Simulation summary

* WRuIr₆ (P4/mmm, no. 123): r2SCAN smallest iridium–iridium separation d_min 2.72 Å, closest Ru–Ir contact distance 2.72 Å, closest W–Ir contact distance 2.72 Å
* CaCo4Ge6 (I-42m): r2SCAN closest Co–Ge contact distance 2.27 Å, closest Ca–Co contact distance 2.99 Å
* K(O₂)₄ (P1, no. 1): r2SCAN smallest oxygen–oxygen separation d_min 1.21 Å, closest K–O contact distance 2.72 Å
* C₄H₆AuClN₂ (P1̄, no. 2): r2SCAN+rVV10 closest C–H contact distance 1.08 Å, closest C–N contact distance 1.33 Å, closest Au–N contact distance 2.00 Å, closest Au–Cl contact distance 2.28 Å
* Au₂Sn₃ (P6₃/mmc, no. 194): r2SCAN closest Au–Sn contact distance 2.81 Å
* Pd₅InAl₂ (I4/mmm, no. 139): r2SCAN closest Pd–Al contact distance 2.55 Å, closest Pd–In contact distance 2.89 Å
* ScFe₅ (F4̄3m, no. 216): r2SCAN smallest iron–iron separation d_min 2.41 Å, closest Sc–Fe contact distance 2.83 Å
* Sr8NiPd2 (C2/m): r2SCAN+rVV10 smallest palladium–palladium separation d_min 2.84 Å, closest Sr–Ni contact distance 2.86 Å, closest Sr–Pd contact distance 3.00 Å
* C₁₃H₁₁BF₂N₂O (P1̄, no. 2): r2SCAN+rVV10 closest C–H contact distance 1.08 Å, closest C–O contact distance 1.32 Å, closest C–N contact distance 1.33 Å, closest B–F contact distance 1.39 Å
* Fr₅AuO₂Te (P4/mmm, no. 123): r2SCAN+rVV10 closest Au–O contact distance 2.00 Å, closest Fr–O contact distance 2.92 Å, closest Fr–Te contact distance 4.04 Å
* C16H8Fe3N2O9S2 (P-1): r2SCAN+rVV10 closest N–H contact distance 1.01 Å, closest H–C contact distance 1.08 Å, closest C–O contact distance 1.14 Å, closest N–C contact distance 1.35 Å, closest Fe–C contact distance 1.75 Å, closest Fe–S contact distance 2.23 Å
* Ca₃Y₃AgS₈ (R3̄m, no. 166): r2SCAN closest Y–S contact distance 2.74 Å, closest Ag–S contact distance 2.81 Å, closest Ca–S contact distance 2.82 Å